{"compound": "monoclinic KOsOCl4", "space_group": "C2/m, #12", "method": "vdW-DF2", "remark": "doubtful", "net magnetic moment μ [μ_B/atom]": 0.00}
{"compound": "orthorhombic CrAl", "space_group": "Imma, #74", "method": "PBEsol", "unit-cell edge length a [Å]": 3.029, "b lattice parameter [Å]": 4.165, "lattice parameter c [Å]": 8.151, "ρ [g cm⁻³]": 5.102, "average nearest-neighbor distance [Å]": 2.418, "closest atom–atom distance [Å]": 2.246}
{"compound": "(0001)-oriented rhombohedral Ni2CuGe4 surface", "space_group": "R-3m, #166", "system": "d_slab = 16.2 Å", "method": "r²SCAN", "calculated energy gap [eV]": 0.00}
{"compound": "MgSnCoF6", "space_group": "P312", "method": "HISS", "net magnetic moment μ [μ_B/atom]": 0.33}